First-principles data

Crystal	Space group	Theory	Main peak of electron energy loss by TDDFT [eV]
Li2US3	C2/m	time-dependent LDA	17.7